SevenNet-l3i5 (machine-learned potential) run on La2MnCoSiGe (Pmm2), superlattice period 1 + 1 finished: bulk modulus B0 = 57 GPa
GGA-PBE run on ScInAlGaO6 (R3), superlattice period 2 + 2 finished: mean atomic volume = 10.8 A^3/atom
PET-OMat-S (machine-learned potential) run on HfTiV2C2N2 (P4/mmm), superlattice period 1 + 1 finished: bulk modulus B0 = 265 GPa
WC run on CdMg3Se2S2 (Cm), superlattice period 1 + 1 finished: electron band mass = 0.19 m0
HSE06@PBE run on Cd2AsI, sheet, two layers, turned 180°, I over a hollow finished: computed direct gap Eg,dir = 0.777 eV
rVV10 run on NbMoSSe3 (Pmm2) finished: mean atomic volume = 21.4 A^3/atom
LDA run on SiSSe, sheet finished: computed direct gap Eg,dir = 1.313 eV
LDA (VWN) run on Mn2S2TeSe (P2/m), superlattice period 2 + 2 finished: total magnetic moment per atom = 0.88 Bohr magnetons per atom